First-principles data

Formula  Symmetry  System  Theory  C binding energy (one added atom) [eV]  Excess volume of the cell with one added C atom over the pristine cell [Å^3]  Total magnetic moment of the cell with one extra C atom relative to the pristine cell [μB]
Ti4GeSi3  P21/m  interstitial C  PBEsol  -1.47  4.5  0.00